Calculated properties

r2SCAN meta-GGA run on Pd8PtAl2 (C2/m, No. 12) finished: elastic constant (C46) = 8.5 GPa
r2SCAN meta-GGA run on CaMg3Pd4 (P4/mmm, No. 123) finished: elastic constant (C11) = 134 GPa, elastic constant (C12) = 46.7 GPa, elastic constant (C13) = 78.0 GPa, elastic constant (C33) = 113 GPa, elastic constant (C44) = 45.6 GPa, elastic constant (C66) = 1.2 GPa
r2SCAN+rVV10 run on Y3In3ZrSe8 (R-3m, No. 166) finished: gap slope with pressure = -183 meV/GPa, calculated gap slope with log volume = 6.68 eV, calculated least direct gap slope with log volume = 6.68 eV, hydrostatic bulk modulus = 36.5 GPa
r2SCAN+rVV10 run on OsC4O4Cl2 (C2/c, No. 15) finished: hole mass (along b) = 11 m_e, hole mass (at 19° from a) = 25 m_e, hole mass (at 19° from the normal to the ab plane) = 32 m_e